DFT results

| Formula | Case | Theory | Remark | Result |
|---|---|---|---|---|
| a free-standing (010) film of 3 cation layers cut from polar orthorhombic (Pca21) ZrO2 | polar axis c, bare | r²SCAN+rVV10 | not checked against measurements; it may have no barrier to the lower form; only metastable | spacing between cation layers 1 and 2 (counted from the face with the higher vacuum level) 2.659 Å; spacing between cation layers 2 and 3 (counted from the face with the higher vacuum level) 2.320 Å |
| substrate-free ultrathin HfO2 film (polar orthorhombic Pmn21 parent phase, (110) orientation, 5 cation layers) | hkl in the 3.4 × 5.1 × 3.8 Å cell setting, NH-for-O substitution at 2 per 47 Å² on each face | r²SCAN+rVV10 | not checked against measurements | spacing between cation layers 1 and 2 (counted from the surface, mean of both faces) 2.767 Å; spacing between cation layers 2 and 3 (counted from the surface, mean of both faces) 2.843 Å |